DFT (LDA) run on Y8SiSe3S4 (R-3m), neutral S vacancy (site 1 of 2), simulation box of 32 atoms finished: density of states N(E) averaged over approximately EF ± 0.4 eV = 0.396 states/eV per atom
M11-L run on Sr2Pd3ZnSi4 (P-4m2), As substituting for Si (site 2 of 3), 25% As finished: density of states N(E) averaged over approximately EF ± 0.4 eV = 0.425 states/eV per atom
DFT-HSE06 run on NiCuSn2 (P-3m1) finished: density of states N(E) averaged over approximately EF ± 0.4 eV = 0.313 states/eV per atom
rev-vdW-DF2 run on TiMoS3Se (R3m) finished: density of states N(E) averaged over approximately EF ± 0.4 eV = 0.351 states/eV per atom